{"formula": "F6GaGd", "sg": "R-3", "xc": "r²SCAN", "width of the fully spin-polarized energy window below the VBM [eV]": 0.48, "E_CBM(opposite spin) − E_CBM [eV]": 0.78}